Si3PON5 in P2_1, No. 4 was studied in DFT-r2SCAN, where its volume equals 11.5 Å³/atom.